rev-vdW-DF2 gives N adatom on the Ru(0001) surface with an initial F areal density of 11.8 nm⁻² (1.02 nm² cell) a closest N(ads)–Ru(surf) contact of 1.91 angstrom.